At the r²SCAN on r²SCAN+rVV10 geometries level, reacted HBr (split into Br (on Hf) and H (on O)) on bare monoclinic-phase HfO2 (-111) substrate (at a coverage of 0.76/nm²) (remark: other products may be lower) shows a change in vacuum level on adsorption (after minus before) of 0.16 eV.
At the r²SCAN on r²SCAN+rVV10 geometries level, intact adsorbed N2H4 on clean α-Al2O3(0001) surface (at a coverage of 0.73/nm²) shows a change in vacuum level on adsorption (after minus before) of -0.36 eV.
At the r²SCAN on r²SCAN+rVV10 geometries level, reacted HfI4 (split into HfI3 (on O) and I (on Si)) on a-SiO2 (4.1 Si-CH3/nm²) (at a coverage of 0.69/nm²) (remark: one small patch, and a learned potential made the glass; other products may be lower) shows a change in vacuum level on adsorption (after minus before) of 0.63 eV.